Within DFT-r2SCAN, AgTa4S8 [P63mc] (remark: the magnetic order is undecided) is found to have a largest local moment of 0.18 μB, a magnetization of 0.00 T, an absolute DOS spin polarization at E_F of 0.00 % and an energy gain of the FM state over the most stable alternative spin configuration of -5 meV per magnetic atom.
EuNdON [#123] was studied in DFT-r2SCAN (remark: 4f moments left out), where its largest local moment equals 6.55 μB, its magnetization equals 1.21 T, its absolute DOS spin polarization at E_F equals 82 % and its energy gain of the FM state over the most stable alternative spin configuration equals 4 meV per magnetic atom.
Within r2SCAN+rVV10, TaGdCe2Rb8S12 [#5] (remark: the magnetic order is undecided) is found to have a largest local moment of 6.98 μB, a magnetization of 0.12 T and an energy gain of the FM state over the most stable alternative spin configuration of 0.0 meV per magnetic atom.
Within DFT-r2SCAN, VIr2N (vanadium iridium nitride) [#160] (remark: the magnetic order is undecided) is found to have a largest local moment of 0.28 μB, a magnetization of 0.03 T, an absolute DOS spin polarization at E_F of 9 % and an energy gain of the FM state over the most stable alternative spin configuration of 0.1 meV per magnetic atom.